With HSE06 (partly with r2SCAN force constants) + T-matrix and Boltzmann transport, we obtain for Na on B's site in cubic BAs (space group F-43m) (charge -2, Na relaxed off the site, like an interstitial beside a vacancy, no free-carrier scattering, 1e20 defects/cm³) (remark: the same calculation in r2SCAN missed its lab check on dopants that give free carriers; from a small supercell, whose images affect the defect strongly; rough, as a distortion around the defect is nearly unstable) an average phonon-defect relaxation rate 1/τ at 1.5 THz, force-constant change only of 2.2 ns⁻¹, an average phonon-defect relaxation rate 1/τ at 2 THz, force-constant change only of 18 ns⁻¹, an average phonon-defect relaxation rate 1/τ at 3 THz, force-constant change only of 73 ns⁻¹, an average phonon-defect relaxation rate 1/τ at 4 THz, force-constant change only of 140 ns⁻¹, an average phonon-defect relaxation rate 1/τ at 6 THz, force-constant change only of 100 ns⁻¹ and an average phonon-defect relaxation rate 1/τ at 8 THz, force-constant change only of 94 ns⁻¹.

With r2SCAN, we obtain for a Ga atom (with a share of the trapped electrons; neighbours O at 1.90, 1.91 and 1.92 Å; H at 2.17 Å; nearest metal Ga at 2.38 Å; 1.44 Å from the defect) at an O vacancy holding one H (charge -1; as H on metal; the missing O was bonded to 1 In and 2 Ga; nearest metals Ga at 1.4 Å, Ga at 1.6 Å, In at 2.4 Å, Ga at 2.8 Å and Ga at 3.4 Å) in a-In-Ga-O (cation ratio In:Ga = 1:5) (remark: not checked against measurements; a learned potential made the glass; metals trap two of the electrons, and in HSE06 such forms are almost never as stable as charge +1; without the cell's charged background, about 0.2 eV higher per unit of positive charge; with the core hole its sign may differ) a Ga 1s BE shift (initial state only) vs. mean Ga BE of the defect-free film of -0.08 eV and an initial-state gallium 1s core-electron binding energy minus that of the same atom without the defect of -0.01 eV.

Calculations on an In atom (bonded to 5 O; 3.74 Å from the defect) at an O vacancy (charge 0; the missing O was bonded to 3 In and 1 Zn; nearest metals In at 1.6 Å, Zn at 1.8 Å, In at 2.0 Å, In at 2.9 Å and In at 3.7 Å) in a-In-Zn-O (cation ratio In:Zn = 2:1) with HSE06 on r2SCAN geometries (remark: such values missed their lab check, which had only other elements; a learned potential made the glass; includes a lasting rearrangement of the glass; the sign means little, as η is near 1) yield a C_Q(¹¹⁵In) of -214 MHz.

Calculations on the gas-phase ligand exchange MoO(CH3)Cl3 + Al(CH3)3 → MoO(CH3)2Cl2 + Al(CH3)2Cl with ωB97M-V//ωB97X-D3(BJ) yield an Eckart tunnelling correction κ for the highest-energy TS at 100 °C of 1, an Eckart tunnelling correction κ for the highest-energy TS at 200 °C of 1, an Eckart tunnelling correction κ for the highest-energy TS at 300 °C of 1 and an Eckart tunnelling correction κ for the highest-energy TS at 400 °C of 1.

Calculations on a H_i-Sn_Hf pair in m-HfO2 (total magnetization (μB): 0 for q = -1, 1 for q = -2, metastable minimum for q = -2) with DD-r2SCAN (remark: one charge is never the lowest (negative U); the pair isn't bound at some charges; from an extrapolated curve; such barriers missed their lab check, and real ones can be far lower) yield a height of the crossing point above the initial-state minimum in the configuration coordinate diagram, electron capture at q = -1 of 0.03 eV and a Marcus barrier height for electron trapping at the defect with charge -1 of 0.05 eV.

Calculations on the gas-phase oxidative addition Ir(EtCp)(CO) + SiH4 → IrH(EtCp)(SiH3)(CO) with r2SCAN-D4//ωB97X-D3(BJ) (remark: the same calculation in ωB97M-V missed its lab check on transition metals' reaction enthalpies; strong spin-orbit coupling is left out) yield an enthalpy change of the reaction at 298 K of -286.7 kJ/mol.

Calculations on a Cl atom (bonded to Si; one of 4 alike) of intact adsorbed SiCl4 on AlN(10-10) slab with each top Al terminated by a single OH and each top N by a single H (coverage = 1.08/nm2) with HSE06 ΔSCF on r2SCAN+rVV10 geometries (remark: its lab check passed, but had no case like this; the surface is metastable, as it has a lower form; at best metastable, as a reacted form is lower) yield a binding energy E_b of the chlorine 2p3/2 level with respect to the vacuum level of the surface without adsorbates (calibrated to one measured line) of 203.15 eV.

With PBEsol ΔSCF on r2SCAN geometries, we obtain for a Hf atom (bonded to 5 O at 2.01 to 2.43 Å and 2 N at 2.12 to 2.50 Å; bonded to the added N; 2.6 Å into the amorphous HfO2 from the electrode's outer plane) at interstitial N (2.2 Å into the amorphous HfO2 from the electrode's outer plane) in a stack of amorphous HfO2 capacitor with TiN(001) electrodes (remark: atoms' shifts narrowly missed their lab check; one small model of the interface; the stack has a lower, rebuilt form; includes a wider rearrangement of the stack; without the defect, a final state screened by an electron from the metal, up to 1 eV under the poorly screened one; the frozen core made Hf's shifts 21% too large in test molecules) a Hf 4f binding energy shift with respect to the same atom without the defect of 0.00 eV, an initial-state term of ΔE_B(Hf 4f) relative to the same atom in the defect-free model of -0.48 eV and a final-state component of the Hf 4f CLS vs. the same atom in the defect-free cell of 0.48 eV.